Computed values

Q: What does r²SCAN+SOC give for the Y₃Ge₂Si₂(001) surface in C2/m, no. 12 (thickness t = 6.7 Å)?
A: The calculated energy band gap is 0.0 eV.

Task: estimate the DFT-HSE06 result for the (001) surface of TaIrSi in Pnma (10.9 Å film).
Answer: density of states within about 0.2 eV of the Fermi energy 0.493 states/eV per atom

Q: What does HSE06+D3 give for NbV3O10 in Pm?
A: The V/N is 13 Å3/atom.

Q: What does r²SCAN+SOC give for V substituting for Sb in Cu3SbSe4 in I-42m (1 in 4) (remark: doubtful: it includes the strain energy of another functional's geometry)?
A: The energy of substitution is -1.4 eV.